Computed values

According to r2SCAN+U, monoclinic MnCoY₂O₆ in P2₁/c (300 K) has a median mean free path of heat-carrying phonons of 47 nm, a v_median of heat-carrying phonons of 3.5 km/s and a median τ of heat-carrying phonons of 10 ps.
According to DFT (r2SCAN), LiScP2O7 in P21 (at 300 K) has a median mean free path of heat-carrying phonons of 40 nm, a v_median of heat-carrying phonons of 3.4 km/s and a median τ of heat-carrying phonons of 9.8 ps.
According to DFT (r2SCAN), monoclinic CrMn₂Se₃S in Cm (600 K) has a median mean free path of heat-carrying phonons of 4.9 nm, a v_median of heat-carrying phonons of 2.1 km/s and a median τ of heat-carrying phonons of 2.3 ps.
At the DFT (r2SCAN) level, monoclinic TiCr₂Na₂S₆ in C2/m (300 K) shows a median mean free path of heat-carrying phonons of 16 nm, a v_median of heat-carrying phonons of 3.0 km/s and a median τ of heat-carrying phonons of 5.1 ps.
At the r2SCAN+rVV10 level, orthorhombic ZnSr₂AsP in Cmc2₁ (300 K) shows a median mean free path of heat-carrying phonons of 5.3 nm, a v_median of heat-carrying phonons of 1.8 km/s and a median τ of heat-carrying phonons of 3.0 ps.
According to DFT (r2SCAN), rhombohedral Al₂Zn₃Se₆ in R3 (600 K) has a median mean free path of heat-carrying phonons of 63 nm, a v_median of heat-carrying phonons of 2.2 km/s and a median τ of heat-carrying phonons of 26 ps.
At the DFT (r2SCAN) level, cubic MnZn₃Se₄ in P4̄3m (600 K) shows a median mean free path of heat-carrying phonons of 54 nm, a v_median of heat-carrying phonons of 1.9 km/s and a median τ of heat-carrying phonons of 27 ps.
At the DFT (r2SCAN) level, D0a Pt₃Nb (600 K) shows a median mean free path of heat-carrying phonons of 7.8 nm, a v_median of heat-carrying phonons of 2.0 km/s and a median τ of heat-carrying phonons of 3.8 ps.
According to r2SCAN+rVV10, tetragonal ordered Sr₀.₂Ca₀.₈Te in I4/mmm (300 K) has a median mean free path of heat-carrying phonons of 46 nm, a v_median of heat-carrying phonons of 1.9 km/s and a median τ of heat-carrying phonons of 25 ps.
At the DFT (r2SCAN) level, tetragonal Au₂Sr₅O₈ in I4/mmm (300 K) shows a median mean free path of heat-carrying phonons of 23 nm, a v_median of heat-carrying phonons of 2.9 km/s and a median τ of heat-carrying phonons of 8.6 ps.
At the DFT (r2SCAN) level, tetragonal RuScSbO₆ in P4₂nm (600 K) shows a median mean free path of heat-carrying phonons of 37 nm, a v_median of heat-carrying phonons of 3.7 km/s and a median τ of heat-carrying phonons of 8.1 ps.
According to DFT (r2SCAN), tetragonal Cu₂BaO₄ in I4₁/a (300 K) has a median mean free path of heat-carrying phonons of 50 nm, a v_median of heat-carrying phonons of 2.6 km/s and a median τ of heat-carrying phonons of 18 ps.